First-principles data

1. cesium scandium aluminum telluride (Cs2ScAlTe4) [#5], +3% biaxial strain in (001), no Poisson relaxation: GGA-PBEsol min. optical phonon freq. at Γ (imag. as negative) 19.25 cm-1, average electronic part of the relative permittivity 4.737, directionally averaged long-wavelength refractive index 2.176
2. Ag-Cu compound Ag5Cu [#164]: GGA-PBEsol min. optical phonon freq. at Γ (imag. as negative) 40.58 cm-1, ab-plane electron-phonon resistivity at 300 K 2.203 micro-ohm cm, c-axis ρ_e-ph at 300 K 2.390 micro-ohm cm, λ_e-ph 0.164, 300 K electron mean free path 38.51 nm
3. chalcopyrite CuBS2, under uniaxial strain of +1% in the [110] direction: GGA-PBEsol min. optical phonon freq. at Γ (imag. as negative) 100.6 cm-1, average electronic part of the relative permittivity 8.646, directionally averaged long-wavelength refractive index 2.941
4. Sc2GeTe [P63/mmc], +1.2% uniaxial strain along [11-20]: r²SCAN min. optical phonon freq. at Γ (imag. as negative) 76.50 cm-1
5. lanthanum copper silicide (LaCu2Si3) [#191]: SG4 min. optical phonon freq. at Γ (imag. as negative) 111.1 cm-1
6. PdTeSe [P21/c], -0.8% uniaxial strain along [010]: r2SCAN+rVV10 min. optical phonon freq. at Γ (imag. as negative) 36.15 cm-1
7. sodium copper zirconium selenide (Na2Cu2ZrSe4) [#12], fixed Na2Cu2ZrS4 cell: HSE min. optical phonon freq. at Γ (imag. as negative) 64.48 cm-1
8. ordered Cd0.5Mg0.5Se0.5Te0.5 [#24]: GGA-PBEsol min. optical phonon freq. at Γ (imag. as negative) 43.71 cm-1
9. Cd4Zn3S5Te2 [R3m], +1% biaxial strain in the (0001) plane, other dimensions held: r²SCAN min. optical phonon freq. at Γ (imag. as negative) 18.96 cm-1
10. mercuric selenide (HgSe) [#62], under biaxial strain of -2.25% in the (100) plane: rVV10 min. optical phonon freq. at Γ (imag. as negative) 18.28 cm-1
11. Al2B3N5 [I-4m2], -2% biaxial strain in the (100) plane: GGA-PBEsol min. optical phonon freq. at Γ (imag. as negative) 199.9 cm-1
12. ordered Sn0.5Ge0.125Si0.375 [#160], applied [1-100]–[0001] shear of +6.75%: SevenNet-l3i5 (machine-learned potential) min. optical phonon freq. at Γ (imag. as negative) 26.24 cm-1
13. L12 Fe3Ga, under biaxial strain of +2% in the (001) plane: GGA-PBEsol min. optical phonon freq. at Γ (imag. as negative) 180.1 cm-1
14. Ga3TeSe2 [#8], under biaxial strain of +0.5% in the (001) plane: PET-OMAD-S+D3(BJ) (machine-learned potential) min. optical phonon freq. at Γ (imag. as negative) 44.93 cm-1
15. LaYV2O8 [I-4m2]: GGA-PBEsol min. optical phonon freq. at Γ (imag. as negative) 77.32 cm-1, average electronic part of the relative permittivity 4.294, directionally averaged long-wavelength refractive index 2.072, birefringence Δn (n_e − n_o) 0.217
16. Ti-Ir-Bi compound Ti6IrBi [#200], under biaxial strain of +1.5% in the (001) plane: HSE min. optical phonon freq. at Γ (imag. as negative) 90.14 cm-1
17. 1T-HfS2 [P-3m1], -1.5% uniaxial strain along [11-20]: rev-vdW-DF2 min. optical phonon freq. at Γ (imag. as negative) 147.4 cm-1, mean phonon thermal conductivity κ_ph at a temperature of 300 K 12.52 W m-1 K-1, basal-plane (⊥ c) lattice thermal conductivity at T = 300 K 17.20 W m-1 K-1, lattice contribution to the c-axis thermal conductivity at 300 K 3.142 W m-1 K-1, κ_l,avg (300 K, no isotope scattering) 12.60 W m-1 K-1
18. WMoNiAl [F-43m]: SOGGA11 min. optical phonon freq. at Γ (imag. as negative) 146.4 cm-1
19. Mn-Mo compound Mn5Mo [#12]: GGA-PBEsol min. optical phonon freq. at Γ (imag. as negative) 27.20 cm-1
20. SrZnOTe [P63mc], -0.75% biaxial strain in the (10-10) plane: GGA-PBEsol min. optical phonon freq. at Γ (imag. as negative) 42.76 cm-1, average electronic part of the relative permittivity 6.215, directionally averaged long-wavelength refractive index 2.493
21. NbCoNiAl [F-43m], at 4.5 GPa: GGA-PBEsol min. optical phonon freq. at Γ (imag. as negative) 112.2 cm-1
22. InScCu2O2Te2 [P4mm], at 10 GPa: PET-OMat-S (machine-learned potential) min. optical phonon freq. at Γ (imag. as negative) 59.33 cm-1
23. sodium lithium thallium iodide (Na2LiTlI4) [#65], under biaxial strain of -0.5% in the (010) plane: r²SCAN min. optical phonon freq. at Γ (imag. as negative) 33.93 cm-1, average electronic part of the relative permittivity 3.912, directionally averaged long-wavelength refractive index 1.978
24. Cd-Zr-Ni compound CdZrNi2 [#123]: GAM min. optical phonon freq. at Γ (imag. as negative) 113.5 cm-1